DFT results

Within RPBE, a single Ti adatom on Cu(110) (remark: the same calculation in r2SCAN+rVV10 missed its lab check on barriers; the adatom is metastable, as it's lower once it enters or rearranges the surface) is found to have a hopping diffusion barrier in the easiest direction of 0.170 eV, a hopping diffusion barrier in the second easiest direction of 1.468 eV and a barrier for exchange with a surface atom of 0.086 eV.

a single Cu adatom on the Mo_0.75Bi_0.25 top layer of Mo(110) was studied in RPBE (remark: not checked against measurements; the added element's arrangement is assumed), where its hopping diffusion barrier in the easiest direction equals 0.612 eV and its barrier for exchange with a surface atom equals 1.111 eV.

Within r2SCAN+rVV10, a single Cu_ad on W(110) + 0.5 ML O (2×1 adlayer in 3-fold hollows) (remark: this method missed its lab check on barriers) is found to have a hopping diffusion barrier in the easiest direction of 0.386 eV and a hopping diffusion barrier in the second easiest direction of 1.636 eV.

Within RPBE, a single Ti adatom on H/Ru(0001) (θ_H = 1 ML in fcc hollows) (remark: the same calculation in r2SCAN+rVV10 missed its lab check on barriers; it has partly or wholly broken a bond of the surface) is found to have a hopping diffusion barrier in the easiest direction of 0.401 eV.